Within HSE, KAu (space group Fm-3m) is found to have a calculated minimum direct band gap of 2.71 eV and a calculated E<sub>g</sub>^SOC of 2.53 eV. MgCoMnAlO<sub>6</sub> (space group R-3) was studied in r²SCAN, where its calculated minimum direct band gap equals 1.55 eV. Within r2SCAN+rVV10, NiAs-type VTe (space group P63/mmc) is found to have a calculated minimum direct band gap of 0.49 eV. Within r2SCAN+rVV10, AuO (space group P21/c) (no spin) is found to have a calculated minimum direct band gap of 0.67 eV. Within r2SCAN+U, YNiNbO<sub>5</sub> (space group P-1) is found to have a calculated minimum direct band gap of 2.77 eV. Within r2SCAN+U, SrLuCuFeO<sub>5</sub> (space group P4mm) is found to have a calculated minimum direct band gap of 1.38 eV. Within r2SCAN+rVV10, Y<sub>2</sub>TiSnO<sub>6</sub> (space group P2<sub>1</sub>/m) is found to have a calculated minimum direct band gap of 1.59 eV. Within r2SCAN+U, Cu3FeSc4O9 (space group P-6m2) is found to have a calculated minimum direct band gap of 1.54 eV. Within HSE, ordered K<sub>0.5</sub>Li<sub>0.5</sub>O (space group Pmmn) is found to have a calculated minimum direct band gap of 4.50 eV. Cs2LaF5 (space group Pnma) was studied in PBE0, where its calculated minimum direct band gap equals 9.25 eV, its density equals 4.66 g/cm³ and its energy relative to competing phases equals -16 meV atom⁻¹. PdScAlTe<sub>5</sub> (space group P3m1) was studied in r2SCAN+rVV10, where its calculated minimum direct band gap equals 0.40 eV. SrMo2O4 (space group P42/mmc) was studied in r²SCAN, where its calculated minimum direct band gap equals 0.75 eV. LiAl<sub>4</sub>BO<sub>8</sub> (space group F-43m) was studied in r²SCAN, where its calculated minimum direct band gap equals 4.73 eV. Within r2SCAN+U+rVV10, Ni<sub>3</sub>SnO<sub>5</sub> (space group C2) is found to have a calculated minimum direct band gap of 2.42 eV. Mg<sub>3</sub>VO<sub>4</sub> (space group P6<sub>3</sub>/mmc) was studied in HSE, where its calculated minimum direct band gap equals 3.07 eV. Ge3Si (space group Pmma) was studied in r²SCAN, where its calculated minimum direct band gap equals 0.08 eV. Within HSE, LaTa<sub>2</sub>NbN<sub>6</sub> (space group P2<sub>1</sub>/c) is found to have a calculated minimum direct band gap of 2.31 eV and a density of 8.70 g/cm³. Within r2SCAN+rVV10, ZnGa<sub>2</sub>Te<sub>4</sub> (space group Pc) is found to have a calculated minimum direct band gap of 1.56 eV. Experiment gives ZnGa2Te4 (defect chalcopyrite, I-4) a band gap of 1.35 eV (298 K, structure uncertain). BiMg<sub>3</sub>O<sub>5</sub> (space group Pnnm) was studied in r2SCAN+rVV10, where its calculated minimum direct band gap equals 1.85 eV. La3AuO6 (space group P-1) (no spin) was studied in r²SCAN, where its calculated minimum direct band gap equals 2.63 eV. Within r²SCAN, Mg<sub>3</sub>RuO<sub>5</sub> (space group Pmma) is found to have a calculated minimum direct band gap of 0.53 eV. YTiF<sub>7</sub> (space group Pmmn) was studied in HSE, where its calculated minimum direct band gap equals 6.00 eV. Within r²SCAN, Be<sub>4</sub>As<sub>2</sub>Te (space group P4<sub>2</sub>/nmc) is found to have a calculated minimum direct band gap of 1.01 eV. Within HSE, SrPbHf2O6 (space group Pmn21) is found to have a calculated minimum direct band gap of 4.85 eV and a calculated E<sub>g</sub>^SOC of 4.18 eV.